Calculated properties

[r²SCAN+rVV10] 6-cation-layer free-standing (0001) slab of hexagonal wurtzite AlN (P63mc), 2×2 cell, with 1 × (N³⁻ added on the positive face and N³⁻ taken off on the negative face) per 33 Å² cell (remark: not checked against measurements): mean bond length of N bound to 3 cations (at the polarization's negative face) = 1.79 Å, mean Bader charge of N bound to 3 cations (at the polarization's negative face) = -2.31 e